Simulation summary

When a free-standing 0.48 nm thick (10-10) film of Re in P63/mmc (4 atomic layers, both faces Re-terminated and cut 0.80 Å above the next layer, 300 K, current along [1-210]) is calculated with RPBE on rescaled r2SCAN geometries (remark: not checked against measurements), the Sharvin conductance per unit width is 9.18 G₀/nm, the ballistic Landauer conductance per cross-sectional area G/A is 1.48 ×10¹⁵ S/m², the ballistic conductance per area normalized to the bulk value is 1.34 and the conductivity normalised by its bulk value at the same constant τ is 1.27.